DFT results

Formula, Symmetry, Functional, Calculated band gap [eV]
Cu2MgGeTe4, I-42m, HSE, 0.9
Nb₄PTe₄, "Pbam, orthorhombic", r2SCAN+rVV10, 0.0